Crystal & Space group & Case & Theory & m_e* [m_0] \\
\hline
Ag₂CuPO₄ & P1 & uniaxially strained by -1.6% along [001] & HSE & 0.62 \\
copper(I) dicyanamide & Cmcm & - & TASK & 0.39 \\
Cd₅Zn₂Se₂Te₅ & R3m & - & r²SCAN & 0.11 \\
CS14 & R-3m & - & HSE06+D3 & 0.67 \\
BaSrHf2O6 & R3m & on the lattice of BaSrTi2O6 & GGA-PBEsol & 0.41 \\
Ga8Se5S3 & P3m1 & - & r2SCAN+D4 & 0.23 \\
In5SbS9 & P31m & - & r2SCAN+D3(BJ) & 0.62 \\
BeCu₂GeS₄ & I4̄ & - & GGA-PBEsol & 0.38 \\